Computed values

| Crystal | Case | Theory | Remark | γ_surf (mean of both faces, relative to the equally strained crystal) [J m-2] | ΔE vs. unstrained bulk m-phase (P21/c) [meV per cation] |
|---|---|---|---|---|---|
| a free-standing (112) film of 8 cation layers cut from tetragonal (P42/nmc) HfO2 | indexed on a 3.6 × 3.6 × 5.2 Å cell, at +3% biaxial strain, bare | r2SCAN on r2SCAN+rVV10 geometries | not checked against measurements; it may have no barrier to the lower form; only metastable | 1.7 | 704.9 |